Simulation summary

Within PBE, LaAlTa2O8 (P2) is found to have a mean bond length between the Al site and its 8 nearest neighbours of 2.338 Å.
AlW$_3$ (P2/m) was studied in PBE, where its mean bond length between the Al site and its 8 nearest neighbours equals 2.749 Å.
AlW$_7$ (P2/m) was studied in PBEsol, where its mean bond length between the Al site and its 8 nearest neighbours equals 2.725 Å.